DFT results

Cl interstitial defect in amorphous InGaZnO4, cooling rate = 3 K/ps, charge -1, as a chloride ion, with Cl bonded to Ga at 2.56 Å, Zn at 2.78 Å, Zn at 2.79 Å by r²SCAN (remark: a learned potential made the glass) => highest harmonic wavenumber of the defect's atoms, with the host held 241 cm-1, Bader charge of that Cl -0.71 e
intermediate in the aqueous cleavage of the Si-C bond of Si(CH3)2(OH)-CH3 (a cluster model of a low-k organosilicate) by HF, 3 further explicit waters, etchant at 1 mol/L, dissociative path; at this point: with the bond broken and nothing in its place by ωB97M-V/SMD//B3LYP-D4 => Si-C Wiberg bond order (bond to the leaving group) 0.04, intrinsic atomic orbital charge on the central Si 1.72 e, intrinsic atomic orbital charge on the leaving C -0.68 e
Sc-doped wurtzite GaN with Sc on 16.7% of cation sites, (0001) thin film, in-plane biaxial strain +1%, one Ga40Sc8N48 quasirandom supercell, homogeneous ferroelectric switching along the path through the planar h-BN-like configuration by r2SCAN+rVV10 => spontaneous polarization (half the charge switched along c) 121.8 μC/cm², mean travel of the anions relative to the cations 1.198 Å, effective charge of an anion over its travel -3.03 e
a shorted capacitor of polar (Pca21) Hf0.5Zr0.5O2 (111) between Ru(0001) electrodes, 6 cation planes thick, ordered alloy, hcp Ru strained to fit the film, abrupt single-domain model, polarization counted from cubic fluorite, with La in place of all the outermost cations and 1/2 O removed for each outermost cation at its top interface, polarized away from the top interface by r2SCAN+rVV10 (remark: not checked against measurements) => out-of-plane polarization in the film's middle as a share of the bulk's 89 %
Cu(100) with adsorbed SiH4 and no other surface species or termination layer, molecular adsorption, coverage 0.99 nm⁻² by rev-vdW-DF2 (remark: at best metastable, as a reacted form is lower in r2SCAN+rVV10) => shortest bond from adsorbate Si to surface Cu 2.42 Å
monoclinic HfO2 (space group P21/c), interstitial C, charge +1, C1 symmetry, local vibrational mode: the highest of 2 by r²SCAN => share of the mode's kinetic energy (on the defect's C) 0.70, share of the mode's kinetic energy (on an O 1.42 Å from the defect's C) 0.17, share of the mode's kinetic energy (on an O 1.43 Å from the defect's C) 0.13
bare Ru(0001) slab, reaction [C2H2O2]H* + RuO4 → [C2H2O2]ORuO2(OH)* at a full inhibitor layer of acetic acid (bound by AcOH → C2H3O2* + ½ H2; 7.6 per nm²), lateral cell area 1.57 nm², under 10 Pa of gas by transition-state theory on optB88-vdW//r2SCAN+rVV10 (remark: not checked against measurements; each molecule is taken to wait as the bound ion; from a constrained structure, not a true saddle; the adsorbed precursor is ionized, so this holds only at about one per cell; the product can fall back, so it assumes a further step that takes 1 s; with estimated vibrations) => log10 of the net rate per site in s⁻¹, ignoring competing reactions (150 °C) -4.8, log10 of the net rate per site in s⁻¹, ignoring competing reactions (250 °C) -4.1, log10 of the net rate per site in s⁻¹, ignoring competing reactions (350 °C) -5.5
HCl adsorbed on dried amorphous SiO2, with strained, exposed Si and 1.4 free OH per nm², coverage 0.69 per nm², intact by HSE06-D3//r2SCAN+rVV10 (remark: the same calculation in r2SCAN+rVV10 missed its lab check; one small patch, and a learned potential made the glass; the surface is metastable, as it has a lower form) => adsorption energy (negative if bound) -0.49 eV
gas-phase dissociative electron attachment e⁻ + GaH2(SiMe3) → GaH(SiMe3)⁻ + H by ωB97M-V//ωB97X-D3(BJ) (remark: not checked against measurements) => thermochemical threshold energy at 0 K 2.04 eV
wurtzite AlN with La on 16.7% of the cation sites, stress-free, one quasi-random Al40La8N48 cell, lowest unconstrained path found for polarization reversal in 48 formula units by LDA (remark: not checked against measurements) => switching barrier 46.3 meV per formula unit
freestanding ZrO2 thin film with (111) surfaces and 5 cation layers derived from the cubic P-43m structure, 2 O replaced by 2 F apiece on each surface per 45 Å² cell by r2SCAN+rVV10 (remark: not checked against measurements; the film left that phase as it relaxed, and what it became depends on the search; the k-mesh can miss a band edge) => ionisation energy (mean of both faces) 9.19 eV, electron affinity (mean of both faces) 4.42 eV, calculated band gap (counting any surface states) 4.78 eV
2H-MoSe2 (space group P63/mmc) with Nb replacing 4.17% of the Mo atoms (6.7×10²⁰ cm⁻³), layered bulk crystal, periodic neutral dopants, pristine r2SCAN+rVV10 cell, no SOC by HSE06 on r2SCAN+rVV10 geometries (remark: not checked against measurements) => Fermi level below the valence band edge (undoped host with as many holes in rigid bands) 0.303 eV, density of states at the Fermi level (undoped host with as many holes in rigid bands) 5e+21 per eV per cm³